Calculated properties

According to SOGGA, Ru2Ir2Co (11-20) (R3m) (9.3 Å slab) has a magnetization M of 0.31 μB/atom. At the hybrid DFT (HSE06) level, RbGeVCl6 (11-20) (P312) (13.0 Å slab) shows a magnetization M of 0.22 μB/atom. At the HSEsol level, the (101) surface of CaLaCo4P4 (P4/mmm) (3.5 Å film) shows a magnetization M of 0.50 μB/atom. At the DFT (r2SCAN) level, Cs2CuAgCrTe4 (Cm) shows a magnetization M of 0.31 μB/atom. According to BEEF-vdW, BaRhBiO6 (11-20) (P312) (5.4 Å slab) has a magnetization M of 0.00 μB/atom. At the v2-sregTM level, Mn2Ge (0 0 1) (I4/mmm) (12.3 Å slab) shows a magnetization M of 1.05 μB/atom. At the HSE12s level, Mn4AuC2As (11-20) (P-6m2) (5.9 Å slab) shows a magnetization M of 1.87 μB/atom. At the r2SCAN+rVV10 level, CsInVCl6 (11-20) (P312) (6.5 Å slab) (remark: not the ground state) shows a magnetization M of 0.33 μB/atom. According to DFT (PBEsol), the (100) surface of PtNi2Cu5 (I4/mmm) (5.4 Å film) has a magnetization M of 0.12 μB/atom. According to DFT (PBEsol), SrVO3 (0 1 0) (P21/m) (4.0 Å slab) has a magnetization M of 0.20 μB/atom. At the hybrid DFT (HSE06) level, M'-GdTaO4 (0 1 0) (10.9 Å slab) shows a magnetization M of 1.17 μB/atom. At the DFT (r2SCAN) level, Ir5Co4 (1 0 0) (I4/mmm) (7.8 Å slab) (remark: not the ground state) shows a magnetization M of 1.09 μB/atom.